First-principles data

Compound	Case	Method	Remark	Forward barrier from the local minimum just before the transition state [eV]	Reverse barrier from the local minimum just after the transition state [eV]
the reaction NH* → H* + N* on tetragonal MoSi2(112)	-	non-spin-polarized r2SCAN+rVV10//rev-vdW-DF2	the same calculation in rev-vdW-DF2 missed its lab check; these minima needn't be the lowest	1.375	0.668
reaction SiH3I* → SiH3* + I* on CsCl-type RuSi(110)	-	non-spin-polarized r2SCAN+rVV10//rev-vdW-DF2	the same calculation in rev-vdW-DF2 missed its lab check; these minima needn't be the lowest	0.135	0.386
reaction AlH2(N(CH3)3)* → AlH(N(CH3)3)* + H* on Al3Ta(110)	-	non-spin-polarized r2SCAN+rVV10//rev-vdW-DF2	the same calculation in rev-vdW-DF2 missed its lab check; these minima needn't be the lowest	0.505	0.020
reaction cyclo[CH2CH2CH2CH2CH]* → cyclo[CH2CH2CH2CHCH]* + H* on NiSi(111)	-	non-spin-polarized r2SCAN+rVV10//rev-vdW-DF2	the same calculation in rev-vdW-DF2 missed its lab check; these minima needn't be the lowest	1.345	0.197
reaction cyclo[CH2CH2CH2CHCHCH]* → chd* + H* on RuAl(100)	chd: 1,3-cyclohexadiene	non-spin-polarized r2SCAN+rVV10//rev-vdW-DF2 in VASP	the same calculation in rev-vdW-DF2 missed its lab check; these minima needn't be the lowest	1.065	1.134
CCHCHCCHO* dissociation into CCHCHC* and HCO* on Ir(111)	-	non-spin-polarized r2SCAN+rVV10//rev-vdW-DF2	the same calculation in rev-vdW-DF2 missed its lab check; these minima needn't be the lowest	0.592	0.852
MoHO₂F(ads) → MoO₂F(ads) + H(ads) on the Mo(110) surface	-	non-spin-polarized r2SCAN+rVV10//rev-vdW-DF2 in VASP	the same calculation in rev-vdW-DF2 missed its lab check; these minima needn't be the lowest	0.190	0.334
bond scission in SiFN(CH₃)₂* to give N(CH₃)₂* and SiF* on the IrSi(011) facet	-	non-spin-polarized r2SCAN+rVV10//rev-vdW-DF2	the same calculation in rev-vdW-DF2 missed its lab check; these minima needn't be the lowest	0.508	0.214
reaction SiHI* → SiI* + H* on C54-TiSi2(111)	-	non-spin-polarized r2SCAN+rVV10//rev-vdW-DF2 in VASP	the same calculation in rev-vdW-DF2 missed its lab check; these minima needn't be the lowest	0.094	0.245
RuO(CH₂CHCH₂)(ads) → Ru(CH₂CHCH₂)(ads) + O(ads) on the Ru(0001) surface	-	non-spin-polarized r2SCAN+rVV10//rev-vdW-DF2	the same calculation in rev-vdW-DF2 missed its lab check; these minima needn't be the lowest	0.211	0.422
reaction NH* + O* → OH* + N* on ScSi(010)	-	non-spin-polarized r2SCAN+rVV10//rev-vdW-DF2	the same calculation in rev-vdW-DF2 missed its lab check; these minima needn't be the lowest	0.594	0.240
reaction Al(C2H5)* + H* → Al* + C2H6* on NiAl(110)	-	non-spin-polarized r2SCAN+rVV10//rev-vdW-DF2 in VASP	the same calculation in rev-vdW-DF2 missed its lab check; these minima needn't be the lowest	1.690	0.988
reaction MoO(OH)N* → MoO2N* + H* on β-Mo2N(001)	-	non-spin-polarized r2SCAN+rVV10//rev-vdW-DF2	the same calculation in rev-vdW-DF2 missed its lab check; these minima needn't be the lowest	1.018	0.716
SiCl₂N(CH₃)₂* → SiClN(CH₃)₂* + Cl* on PtSi(011)	-	non-spin-polarized r2SCAN+rVV10//rev-vdW-DF2	the same calculation in rev-vdW-DF2 missed its lab check; these minima needn't be the lowest	0.549	0.847
reaction Al(CH3CH(CH3)O)(CH3)2* → Al(CH3)2* + CH3CH(CH3)O* on γ-TiAl(110)	-	non-spin-polarized r2SCAN+rVV10//rev-vdW-DF2 in VASP	the same calculation in rev-vdW-DF2 missed its lab check; these minima needn't be the lowest	0.850	0.544
CH₂NH* → CH₂N* + H* on Al₃Ti(110)	-	non-spin-polarized r2SCAN+rVV10//rev-vdW-DF2	the same calculation in rev-vdW-DF2 missed its lab check; these minima needn't be the lowest	0.807	0.675
SiHCl* → SiCl* + H* on NbSi₂(10-12)	-	non-spin-polarized r2SCAN+rVV10//rev-vdW-DF2 in VASP	the same calculation in rev-vdW-DF2 missed its lab check; these minima needn't be the lowest	0.023	0.233
reaction H2O* + O* → 2 OH* on IrAl(110)	-	non-spin-polarized r2SCAN+rVV10//rev-vdW-DF2 in VASP	the same calculation in rev-vdW-DF2 missed its lab check; these minima needn't be the lowest	0.093	0.213